Simulation summary

r2SCAN+rVV10 gives Hf3C2Sb (P63/mmc) a DFT (r2SCAN+rVV10) work of adhesion to the ruthenium (0001) surface of 5.26 J/m².
r2SCAN+rVV10 predicts that NbWNi6 (P4/mmm) (partner: Ru(0001)) has a DFT (r2SCAN+rVV10) work of adhesion to the ruthenium (0001) surface of 5.67 J/m².
r2SCAN+rVV10 gives Ti3NbAl2C2 (P3m1, #156) (partner: Ru(0001)) a DFT (r2SCAN+rVV10) work of adhesion to the ruthenium (0001) surface of 5.62 J/m² and a ratio of work of adhesion to work of cohesion for the interface with Ru(0001) (DFT, r2SCAN+rVV10) of 0.871.
r2SCAN+rVV10 predicts that La2Ni2Si (Immm, #71) (partner: Ru(0001), face: (0 1 1)) has a DFT (r2SCAN+rVV10) work of adhesion to the ruthenium (0001) surface of 3.07 J/m², a ratio of work of adhesion to work of cohesion for the interface with Ru(0001) (DFT, r2SCAN+rVV10) of 0.476 and a Ru(0001) interface energy σ_int from r2SCAN+rVV10 of 1.38 J/m².